Q: What does HSE give for half-Heusler YNiSb?
A: The calculated smallest direct gap is 1.636 eV.

Q: What does HSE give for ZrWGe2Si2 [C2/m] (remark: doubtful: it includes the strain energy of another functional's geometry)?
A: The formation energy is -0.2 eV per atom.

Task: estimate the HSEsol result for ZnAu3 [Pm-3m].
Answer: bulk modulus 159 GPa

Q: What does GGA-PBEsol give for stannite CZTS (+2.25% uniaxial strain along [100], other dimensions held)?
A: The lowest optical phonon at the zone centre (negative if imaginary) is 74.00 cm⁻¹.

Task: estimate the PET-MAD-S 1.6 (machine-learned potential) result for lanthanum(III) telluride (La2Te3) [R-3c, No. 167].
Answer: shear modulus (Hill average) 19.68 GPa, Young's modulus (Hill average) 51.13 GPa, elastic constant C11 64.74 GPa, elastic constant C12 38.79 GPa, elastic constant C13 26.18 GPa and elastic constant C33 70.48 GPa

Q: What does HSE give for AlB7N8 [P3m1, No. 156]?
A: The calculated band gap is 4.7 eV.

Q: What does TPSSh give for B2NP [P-4m2, No. 115] (at 8 GPa)?
A: The volume is 8 Å³ per atom.

Q: What does SevenNet-l3i5 (machine-learned potential) give for Au5ZnAl2 [Cmmm] (remark: doubtful: it relaxed to a cell whose proportions differ from the given one's by over 8%; without LO-TO splitting)?
A: The highest zone-center phonon is 184 cm⁻¹.

Q: What does r²SCAN give for Ca2N2F [C2/c, No. 15]?
A: The lowest optical phonon at the zone centre (negative if imaginary) is 143.8 cm⁻¹.

Q: What does HSE give for YBaCuFeO5 [P4mm, No. 99] (-1% uniaxial strain along [001]) (remark: not the ground state; doubtful)?
A: The calculated band gap is 1.1 eV.

Q: What does GGA-PBEsol give for RbKAuP [P21/m, No. 11] (remark: doubtful)?
A: The static dielectric constant is 13.

Q: What does GGA-PBEsol give for Mg2Y2Au2AgZn [P-4m2, No. 115] (on the lattice of Mg2Sc2Au2AgZn)?
A: The resistivity from phonons at 300 K (in the basal plane) is 22.88 μΩ cm, the resistivity from phonons at 300 K (along c) is 23.24 μΩ cm, the electron-phonon coupling constant λ is 0.531 and the electrons' mean free path at 300 K is 5.467 nm.